compound & symmetry & method & incompressibility [GPa] \\
\hline
TaV2Ru intermetallic & F-43m & PET-OMat-S (machine-learned potential) & 216 \\